Cu2CdSiTe3Se (space group Cm) was studied in B3LYP, where its calculated E_gap equals 1.5 eV.
Within r2SCAN+D3(BJ)-ATM, cubic VZn₃ (space group Pm3̄m, cubic) is found to have an E_f of -0.1 eV/atom.
tetragonal CaCu₂SiP (space group I4mm, tetragonal) was studied in DFT (PBEsol), where its K_0 equals 105 GPa.
YAgAl (space group P-62m) was studied in DFT (PBEsol), where its bulk resistivity at room temperature equals 40 μΩ cm.
Within DFT (PBEsol), tetragonal AgZnAsS₄ (space group I4̄, tetragonal) is found to have a θ_D from elastic constants of 277.3 K.
monoclinic CsKAg₂ZrS₄ (space group P2, monoclinic) (+2.4% equibiaxial strain in (010), other strain components zero) was studied in DFT (PBEsol) (remark: without LO-TO splitting), where its top zone-centre optical mode equals 368 cm-1.
P2O2Se (space group I4/mmm) was studied in HSE06 hybrid DFT, where its lowest zone-centre optic mode frequency (negative when imaginary) equals -472.2 cm-1.
Hf4TiS6Se4 (space group P3m1) (-0.5% uniaxial strain along [1-100]) was studied in CAM-B3LYP, where its calculated lowest direct bandgap equals 3.398 eV.
monoclinic Sc₄AsSb₂Bi (space group P2/m, monoclinic) ((001) biaxial strain, ε = -1.2%) was studied in r2SCAN meta-GGA, where its cell length a equals 7.028 Å, its unit-cell edge length b equals 4.051 Å, its lattice parameter c equals 7.206 Å, its crystallographic density D_x equals 6.052 g/cm3, its ⟨d_NN⟩ equals 2.852 Å and its shortest Sb–neighbor distance in the first coordination shell equals 2.870 Å.
ZrTiPbO2 (space group Cmcm) was studied in HSE06 hybrid DFT (remark: doubtful: the cell isn't fully relaxed), where its DOS within ~0.2 eV of E_F equals 0.196 states/eV per atom, its spin polarization near the Fermi level equals 38.36 % and its highest spin moment of any atom equals 0.896 Bohr magnetons.
Within WC, Pd3In (space group Pm-3m) is found to have a DOS within ~0.2 eV of E_F of 0.807 states/eV per atom and a mean Fermi speed of 3.523 10⁵ m/s.
tetragonal Rb₂HgO₂ (space group I4/mmm, tetragonal) ((110) biaxial strain, ε = -1%) was studied in DFT (PBEsol) (remark: without LO-TO splitting), where its top zone-centre optical mode equals 622 cm-1.
Within PBEsol+D3, triclinic AlClIBr (space group P1, triclinic) is found to have a calculated E_gap of 3.3 eV.
orthorhombic Re₅Ga (space group Cmmm, orthorhombic) (in the Mn₅Ga lattice) was studied in DFT (PBEsol) (remark: without LO-TO splitting), where its top zone-centre optical mode equals 378 cm-1.
rhombohedral NbZrCN (space group R3m, rhombohedral) was studied in HSE06 hybrid DFT, where its E_f equals -1.2 eV/atom.
triclinic Mg₂Zn₃CdS₂Se₄ (space group P1, triclinic) ((100) biaxial strain, ε = -1.5%) was studied in WC, where its calculated lowest direct bandgap equals 1.823 eV.